{"formula": "aqueous equilibrium [Cu(CN)(H2O)3] + CN⁻ ⇌ [Cu(CN)2(H2O)]⁻ + 2 H2O", "case": "ligand, in any protonation state: cyanide", "xc": "r2SCAN-D4/SMD//B3LYP-D4 with no outer waters", "remark": "the same calculation in ωB97M-V/SMD missed its lab check; the method's mean absolute error on like measurements is 10.1 log units", "log K for binding at 25 °C": 16.7}
{"formula": "displacement of 4 H2O from aqueous [Zn(H2O)6]²⁺ by C6H6NO6³⁻ to form [Zn(C6H6NO6)(H2O)2]⁻", "case": "ligand, in any protonation state: nitrilotriacetate", "xc": "ωB97M-V/SMD//B3LYP-D4 with no outer waters", "remark": "this method missed its lab check; the method's mean absolute error on like measurements is 9.3 log units", "log K for binding at 25 °C": 29.4, "standard reaction Gibbs energy at 25 °C [kJ mol⁻¹]": -167.9}
{"formula": "the aqueous equilibrium [Ti(H2O)6]³⁺ + NO3⁻ ⇌ [Ti(NO3)(H2O)5]²⁺ + H2O", "case": "ligand, in any protonation state: nitrate", "xc": "LC-ωPBE-D3(BJ)/SMD//B3LYP-D4 with no outer waters", "remark": "the same calculation in ωB97M-V/SMD missed its lab check; the method's mean absolute error on like measurements is 10.4 log units", "log K for binding at 25 °C": 4.6}
{"formula": "the aqueous equilibrium [NiI(H2O)5]⁺ + I⁻ ⇌ [NiI2(H2O)4] + H2O", "xc": "r2SCAN-D4/SMD//B3LYP-D4 with no outer waters", "remark": "the same calculation in ωB97M-V/SMD missed its lab check; the method's mean absolute error on like measurements is 10.1 log units", "log K for binding at 25 °C": 1.6}
{"formula": "the aqueous equilibrium [CuBr(H2O)3] + Br⁻ ⇌ [CuBr2]⁻ + 3 H2O", "xc": "ωB97M-V/SMD//B3LYP-D4 with no outer waters", "remark": "this method missed its lab check; the method's mean absolute error on like measurements is 9.3 log units", "log K for binding at 25 °C": 12.2, "standard reaction Gibbs energy at 25 °C [kJ mol⁻¹]": -69.9}
{"formula": "the aqueous equilibrium [Ce(H2O)8]³⁺ + C6H5O7³⁻ ⇌ [Ce(C6H5O7)(H2O)6] + 2 H2O", "case": "ligand, in any protonation state: citrate", "xc": "r2SCAN-D4/SMD//B3LYP-D4 with 12 explicit outer waters", "remark": "the same calculation in ωB97M-V/SMD missed its lab check; the method's mean absolute error on like measurements is 2.9 log units; Ce's f orbital was held fixed, which can move it by several kJ/mol", "log K for binding at 25 °C": 13.3}
{"formula": "[NiBr(H2O)5]+ + Br- = [NiBr2(H2O)4] + H2O (aqueous)", "xc": "LC-ωPBE-D3(BJ)/SMD//B3LYP-D4 with no outer waters", "remark": "the same calculation in ωB97M-V/SMD missed its lab check; the method's mean absolute error on like measurements is 10.4 log units", "log K for binding at 25 °C": 4.6}
{"formula": "ligand substitution in water ([Cu(C6H5N3)(H2O)2]⁺ + C6H5N3 ⇄ [Cu(C6H5N3)2(H2O)]⁺ + H2O)", "case": "ligand, in any protonation state: benzotriazole", "xc": "ωB97M-V/C-PCM//B3LYP-D4 with no outer waters", "remark": "the same calculation in ωB97M-V/SMD missed its lab check", "log K for binding at 25 °C": 2.2}
{"formula": "aqueous equilibrium [Au(SO4)(H2O)]⁻ + SO4²⁻ ⇌ [Au(SO4)2]³⁻ + H2O", "case": "ligand, in any protonation state: sulfate", "xc": "PBE0-D3(BJ)/SMD//B3LYP-D4 with 12 explicit outer waters", "remark": "the same calculation in ωB97M-V/SMD missed its lab check; the method's mean absolute error on like measurements is 3.3 log units", "log K for binding at 25 °C": -2.9}
{"formula": "aqueous-phase process [Ce(H2O)8]³⁺ + P2O7⁴⁻ → [Ce(P2O7)(H2O)6]⁻ + 2 H2O", "case": "ligand, in any protonation state: pyrophosphate", "xc": "PBE0-D3(BJ)/SMD//B3LYP-D4 with 12 explicit outer waters", "remark": "the same calculation in ωB97M-V/SMD missed its lab check; the method's mean absolute error on like measurements is 3.3 log units", "log K for binding at 25 °C": 15.6}
{"formula": "aqueous complex formation ([Sr(H2O)9]^2+ + C3H2O4^2- = [Sr(C3H2O4)(H2O)7] + 2 H2O)", "case": "ligand, in any protonation state: malonate", "xc": "LC-ωPBE-D3(BJ)/SMD//B3LYP-D4 with no outer waters", "remark": "the same calculation in ωB97M-V/SMD missed its lab check; the method's mean absolute error on like measurements is 10.4 log units", "log K for binding at 25 °C": 6.6}
{"formula": "aqueous equilibrium [Ce(H2O)9]⁴⁺ + NO3⁻ ⇌ [Ce(NO3)(H2O)8]³⁺ + H2O", "case": "ligand, in any protonation state: nitrate", "xc": "ωB97M-V/C-PCM//B3LYP-D4 with no outer waters", "remark": "the same calculation in ωB97M-V/SMD missed its lab check", "log K for binding at 25 °C": 8.7}
{"formula": "[Ru(C2H7NO)(H2O)4]²⁺ + C2H7NO = [Ru(C2H7NO)2(H2O)2]²⁺ + 2 H2O (aqueous)", "case": "ligand, in any protonation state: ethanolamine", "xc": "ωB97M-V/C-PCM//B3LYP-D4 with no outer waters", "remark": "the same calculation in ωB97M-V/SMD missed its lab check", "log K for binding at 25 °C": 13.3}
{"formula": "the aqueous equilibrium [Mo(H2O)6]³⁺ + C2H6O7P2²⁻ ⇌ [Mo(C2H6O7P2)(H2O)4]⁺ + 2 H2O", "case": "ligand, in any protonation state: 1-hydroxyethane-1,1-diphosphonate", "xc": "ωB97M-V/C-PCM//B3LYP-D4 with no outer waters", "remark": "the same calculation in ωB97M-V/SMD missed its lab check", "log K for binding at 25 °C": 37.5}
{"formula": "formation of [Cu(NH2OH)3(H2O)3]²⁺ from [Cu(NH2OH)2(H2O)4]²⁺ and NH2OH in aqueous solution with release of H2O", "case": "ligand, in any protonation state: hydroxylamine", "xc": "LC-ωPBE-D3(BJ)/SMD//B3LYP-D4 with no outer waters", "remark": "the same calculation in ωB97M-V/SMD missed its lab check; the method's mean absolute error on like measurements is 10.4 log units", "log K for binding at 25 °C": 3.8}
{"formula": "the aqueous equilibrium [Fe(C5H7O2)(H2O)4]²⁺ + C5H7O2⁻ ⇌ [Fe(C5H7O2)2(H2O)2]⁺ + 2 H2O", "case": "ligand, in any protonation state: acetylacetonate", "xc": "ωB97M-V/C-PCM//B3LYP-D4 with no outer waters", "remark": "the same calculation in ωB97M-V/SMD missed its lab check", "log K for binding at 25 °C": 28.8}